Computed values

[r²SCAN] Li2TaNbO6 [C2] (remark: doubtful): orientationally averaged effective hole mass (harmonic average) = 1.456 mₑ
[GGA-PBE] monoclinic ordered Zn3Al0.5Ga1.5O6 [Pm]: orientationally averaged effective hole mass (harmonic average) = 0.985 mₑ, ΔH_mix relative to Zn3Ga2O6 (R3m) and Zn3Al2O6 (R3m) = 15.04 meV per atom
[revPBE] triclinic TiGeSi2N4O2 [P1] (remark: doubtful): orientationally averaged effective hole mass (harmonic average) = 2.584 mₑ
[PBE+D3] monoclinic ordered SnS1.75Se0.25 [Cm], 2D form, layer number N = 1: orientationally averaged effective hole mass (harmonic average) = 0.444 mₑ
[r²SCAN] Mg2CdZnO4 [Pmm2]: orientationally averaged effective hole mass (harmonic average) = 1.317 mₑ
[GGA-PBEsol] trigonal ordered YIn0.5Ga1.5N3 [P31m] (remark: doubtful): orientationally averaged effective hole mass (harmonic average) = 4.000 mₑ
[GGA-PBE] ZnHfO2F2 [Cm] (remark: doubtful): orientationally averaged effective hole mass (harmonic average) = 3.107 mₑ
[GGA-PBE] orthorhombic ordered WSe0.5Te1.5 [Pmm2] (remark: doubtful): orientationally averaged effective hole mass (harmonic average) = 0.555 mₑ
[r²SCAN] trigonal BaNb2O6 (barium metaniobate) [P-31m]: orientationally averaged effective hole mass (harmonic average) = 1.138 mₑ, arithmetic mean of the Voigt and Reuss shear moduli = 35.49 GPa, aggregate Young's modulus Y (VRH) = 94.52 GPa, C11 = 215.6 GPa, C12 = 122.6 GPa, C13 = 48.88 GPa
[rSCAN] orthorhombic PbI2 (lead iodide) [Cmce], 2D form, 2 ML (remark: doubtful): orientationally averaged effective hole mass (harmonic average) = 1.092 mₑ
[GGA-PBE] orthorhombic ordered HfTi2Si0.5Ge0.5O8 [I222] (remark: doubtful): orientationally averaged effective hole mass (harmonic average) = 2.027 mₑ
[GGA-PBEsol] Y2ScGaAlN5 [Cm]: orientationally averaged effective hole mass (harmonic average) = 0.490 mₑ, ΔH_mix relative to Y3GaAlN5 (Cm) and Sc3GaAlN5 (Cm) = 22.44 meV per atom
[PBE+D3(BJ)] monoclinic ordered BiBr1.5I1.5 [Cm], 2D form, layer number N = 1 (remark: doubtful): orientationally averaged effective hole mass (harmonic average) = 3.000 mₑ
[GLLB-SC] MoWSeTe3 [Pmm2]: orientationally averaged effective hole mass (harmonic average) = 0.663 mₑ
[r²SCAN] monoclinic Na3BS3 (sodium orthothioborate) [C2/c]: orientationally averaged effective hole mass (harmonic average) = 1.881 mₑ
[r²SCAN] K4AgAuP2 [C2/m] (remark: doubtful): orientationally averaged effective hole mass (harmonic average) = 1.744 mₑ
[GGA-PBEsol] Mg4Si3GeN8 [P1]: orientationally averaged effective hole mass (harmonic average) = 1.553 mₑ
[GGA-PBEsol] orthorhombic NbLaPb2S2O4 [Pmm2] (remark: doubtful): orientationally averaged effective hole mass (harmonic average) = 0.913 mₑ
[revPBE] monoclinic Sc3LiNa2N3Cl3 [Cm] (remark: doubtful): orientationally averaged effective hole mass (harmonic average) = 5.438 mₑ
[PBE+D3(BJ)] Al6Ga2Te3Se5 [Pm]: orientationally averaged effective hole mass (harmonic average) = 0.313 mₑ
[GGA-PBE] hexagonal WS2 (tungsten disulfide) [P63/mmc], 2D form, layer number N = 1: orientationally averaged effective hole mass (harmonic average) = 0.406 mₑ
[GGA-PBEsol] rhombohedral ordered MgTe0.5Se0.5 [R-3m]: orientationally averaged effective hole mass (harmonic average) = 0.298 mₑ
[GGA-PBEsol] trigonal Ga2ScIn3Cu6O12 [P-31m]: orientationally averaged effective hole mass (harmonic average) = 2.423 mₑ, ΔH_mix relative to Cu2InGaO4 (P-3m1) and Cu2InScO4 (P-3m1) = 7.288 meV per atom
[GGA-PBE] monoclinic copper indium aluminum oxide Cu3In2AlO6 [C2/m] (remark: doubtful): orientationally averaged effective hole mass (harmonic average) = 2.854 mₑ
[vdW-DF-cx] Al7P3Sb3As [P1]: orientationally averaged effective hole mass (harmonic average) = 0.308 mₑ
[RPBE] rhombohedral GeLu2TiO6 [R3]: orientationally averaged effective hole mass (harmonic average) = 1.392 mₑ
[GGA-PBE] monoclinic W3S4Se2 [Cm]: orientationally averaged effective hole mass (harmonic average) = 0.679 mₑ
[PBE+D3(BJ)] orthorhombic ordered Ga0.2Al0.8P [Imm2]: orientationally averaged effective hole mass (harmonic average) = 0.321 mₑ
[AM05] rhombohedral BiLi2AsO6 [R3] (remark: doubtful): orientationally averaged effective hole mass (harmonic average) = 3.918 mₑ
[PBE+D3(BJ)] rhombohedral lead mercury telluride PbHgTe2 [R3m], 2D form, 2 ML: orientationally averaged effective hole mass (harmonic average) = 0.504 mₑ
[GGA-PBE] monoclinic barium lead zinc oxide Ba2PbZn3O6 [C2]: orientationally averaged effective hole mass (harmonic average) = 2.037 mₑ, ΔH_mix relative to BaZnO2 (P3121) and PbZnO2 (P3121) = -1.674 meV per atom
[PBE+D3(BJ)] monoclinic indium aluminum oxide InAlO3 [C2/m] (remark: doubtful): orientationally averaged effective hole mass (harmonic average) = 3.951 mₑ